O<sub>2</sub> molecule at an interstitial site in amorphous InGaZnO with an In:Ga:Zn ratio of 4:1:1, next to a cavity, relaxed structure at charge 0: triplet O<sub>2</sub> bound to In through one O at 2.49 Å, second O not metal-bound
functional: r2SCAN meta-GGA
remark: a learned potential made the glass; not checked against measurements, and a related check on crystals missed; one site in one model
(0/2−) thermodynamic transition level below the conduction band edge: 0.36 eV

4H-SiC, silicon-site hafnium (HfSi), site 2a, first coordination shell 4 × C, average site–C distance 1.88 Å
functional: HSE06 hybrid DFT
distance between Hf and its nearest neighbor C in the 0 charge state: 2.09 Å
Hf displacement from the ideal lattice site, charge state 0: 0.06 Å

gaseous TeO2Cl, name: chlorodioxotellurium
functional: r2SCAN-D4//ωB97X-D3(BJ)
remark: this method's mean absolute error is over its lab check's limit
EA (adiabatic): 4.31 eV

Ir<sub>4</sub>Si<sub>5</sub> [P2<sub>1</sub>/m, monoclinic], geometry optimized at the r²SCAN level, axis convention b < a < c
functional: HSE06 + Boltzmann transport with a constant mean free path
remark: the same calculation in r2SCAN missed its lab check; so anisotropic that a polycrystal's value can lie far from the mean
1/(e·abs(mean R<sub>H</sub>)) at 295 K: 1.10 ×10²² cm⁻³
295 K Hall mobility per nm of MFP: 1.92 cm2/V·s